## Y$_2$Ag$_2$MgGa$_2$ in No. 1, P1 order
PET-OMat-S (machine-learned potential) results
formation enthalpy: -0.4 eV per atom

## Zr$_3$Se$_2$Te$_4$ in No. 164
SOGGA results
remark: doubtful: it includes the strain energy of another functional's geometry
formation enthalpy: -1.0 eV per atom

## NiPdGe$_2$ in No. 11
PET-OMat-S (machine-learned potential) results
formation enthalpy: -0.3 eV per atom

## BiAgSeTe in R-3m
BLYP results
remark: doubtful: it includes the strain energy of another functional's geometry
formation enthalpy: -0.1 eV per atom